First-principles data

## antimony telluride, knocked-on antimony atom, tetradymite structure, PKA bonded to 6 Te, 140-atom supercell at 0 K, r2SCAN+rVV10 lattice, recoil along [-1 0.39 0.61 0.14], 19° from the nearest bond direction, impact parameter 1.0 Å with the Te atom 2.8 Å ahead, single trajectory at 27.1 eV recoil energy
r²SCAN molecular dynamics results
residual Sb vacancy count: 0.00
residual Te vacancy count: 1
number of displaced atoms remaining (interstitial, off-site or antisite): 4
number of same-species replacements: 0.00
final PKA distance d_final from its starting site: 5.4 Å